First-principles data

Compound, Case, Method, Remark, Lowest-formation-energy charge state with the Fermi level at the valence band edge of amorphous InGaZn4O7 [e], Equilibrium charge state at E_F = E_C in a-InGaZn4O7 [e]
interstitial O near the a-HfO2/a-InGaZn4O7 interface, "2.8 Å into the amorphous InGaZn4O7 from interface 1, bonded to 1 In + 1 O + 1 Zn at charge +1, bonded to 1 Ga + 3 Zn at charge -2", TASK, one site in one model; shallow levels aren't counted; the defect moves or rebonds away from this site; its depth differs with its charge, 1, -2
O-deficient site (V_O) with added H close to the a-Al2O3/a-InGaZn4O7 interface, "6.4 Å deep in a-InGaZn4O7, measured from interface 1", DFT-r2SCAN, one site in one model; shallow levels aren't counted; the passivant doesn't stay bonded at the defect; includes a wider rearrangement of the stack, 3, 1